Computed values

compound  symmetry  system  theory  remark  result
Mg3CdTe4  P-43m  Ta in an interstitial position, ordered compound, μi set to the pure elements  HSE06 hybrid DFT  a lower state may be missing; a hybrid suits this metal reservoir poorly; not checked against measurements  formation energy with Fermi level in mid gap 3.58 eV; most stable charge with Fermi level in mid gap 2 e; formation energy with Fermi level at valence band top (charge +3) 0.65 eV; formation energy with Fermi level at valence band top (charge +2) 0.83 eV; formation energy with Fermi level at valence band top (charge +1) 2.67 eV; formation energy with Fermi level at valence band top (charge 0) 5.20 eV
arsenic vacancy near the interface between Al2O3 and In-terminated InAs(001)  -  2.0 Å into the InAs from interface 1, the upper cation-terminated (001) face of InAs against Al2O3, site bonded to 4 In  r2SCAN meta-GGA  one site in one model; one charge is only metastable; a nearby site is lower; a lower state of another sort isn't counted; includes a wider rearrangement of the stack; the defect moves or rebonds away from this site; not converged with the cell's size; the same calculation in HSE06 missed its lab check  transition level above valence band of InAs (+2/+1) -0.12 eV; transition level above valence band of InAs (+1/-1) 0.80 eV
non-crystalline In-Zn oxide of metal composition In:Zn = 5:1  -  In atom (bonded to 5 O; 3.87 Å from the defect) at interstitial H (charge -1; as H on metal; nearest metals In at 1.8 Å, In at 1.9 Å, In at 2.1 Å, Zn at 3.1 Å and In at 3.4 Å)  LAK on r2SCAN geometries  such values missed their lab check, which had only other elements; a learned potential made the glass; the structure isn't a minimum in HSE06; usually not the lowest form at this charge  quadrupole coupling C_Q of ¹¹⁵In 312 MHz
reaction Al(EtCp)I* → AlI* + (EtCp)* on Al/Ir-terminated IrAl(110)  -  -  harmonic transition-state theory on optB88-vdW//rev-vdW-DF2  the same calculation in rev-vdW-DF2 missed its lab check on barriers; an adsorbate's ring lies on the surface, and has nearly left its metal  log10 of the forward rate constant in s⁻¹ (200 °C) 11.2; log10 of the forward rate constant in s⁻¹ (300 °C) 11.6; log10 of the forward rate constant in s⁻¹ (400 °C) 11.9